DFT results

Formula & Case & Theory & Remark & Result \\
\hline
Si(100)-(2×1), with one Cl on each dimer atom & F atom (bonded to Si of the surface; F-surface Si 1.65 Å) of reacted NF3 (split into N (on Si) and 3 × F (on Si)), coverage 0.85 per nm² & PBEsol ΔSCF on r2SCAN+rVV10 geometries & other products may be lower & F 1s core-electron binding energy (CEBE) from the adsorbate-free substrate's vacuum level on a scale anchored to one measured line 691.21 eV \\
(101) face of alpha-cristobalite SiO₂ carrying 4.9 hydroxyls per square nanometre as single silanols & F atom (bonded to Ga; accepting an H bond from O; one of 2 alike) of intact adsorbed GaF3, surface concentration Γ = 0.61 nm⁻² & HSE06 ΔSCF on r2SCAN+rVV10 geometries & its lab check passed, but had no case like this & F 1s core-electron binding energy (CEBE) from the adsorbate-free substrate's vacuum level on a scale anchored to one measured line 691.17 eV \\
amorphous Al₂O₃ surface at a coverage of 7.2 OH per nm² & F atom (bonded to Al of the surface) of reacted SF4 (split into F2OS (with O from the slab, with no bond to the surface), HF (with H from the slab, with no bond to the surface) and F (on Al)), surface concentration Γ = 0.90 nm⁻² & HSE06 ΔSCF on r2SCAN+rVV10 geometries & its lab check passed, but had no case like this; one small patch, and a learned potential made the glass; the surface is metastable, as it has a lower form; other products may be lower & F 1s core-electron binding energy (CEBE) from the adsorbate-free substrate's vacuum level on a scale anchored to one measured line 689.97 eV \\
amorphous HfO2 with 6.7 F per nm² & surface F atom (bonded to 2 Hf; 1.6 Å below the surface's top heavy atom; one of 7 alike) & HSE06 ΔSCF on r2SCAN+rVV10 geometries & its lab check passed, but had no case like this; one small patch, and a learned potential made the glass; the surface is metastable, as it has a lower form & F 1s binding energy (referenced to the vacuum level, calibrated to one measured line) 691.20 eV \\
clean Ru(0001) surface & F atom (in F5Mo; bonded to Mo) of the adsorbed product of the step MoF6 → MoF5* + F*, surface concentration Γ = 0.99 nm⁻² & RPBE ΔSCF on r2SCAN+rVV10 geometries & its lab check passed, but had no case like this; the product may have lower forms & BE(F 1s) relative to the Fermi edge with single-line experimental calibration 683.92 eV \\
bare (110) face of RuAl & F atom (bonded to 2 Al of the surface) of reacted SF6 (split into F3S (on Ru), 2 × F (on Al and Ru) and F (on Al)), surface concentration Γ = 1.00 nm⁻² & r2SCAN ΔSCF on r2SCAN+rVV10 geometries & its lab check passed, but had no case like this; other products may be lower & BE(F 1s) relative to the Fermi edge with single-line experimental calibration 684.78 eV \\
TiN(111) with a mixed O/OH termination (O:OH = 2:1) filling all sites of the next N layer & F atom (bonded to C; one of 6 alike) of intact adsorbed hexafluoroacetylacetone (enol), surface concentration Γ = 1.08 nm⁻² & RPBE ΔSCF on r2SCAN+rVV10 geometries & its lab check passed, but had no case like this; an idealized termination; a bond of the surface opens & BE(F 1s) relative to the Fermi edge with single-line experimental calibration 687.85 eV \\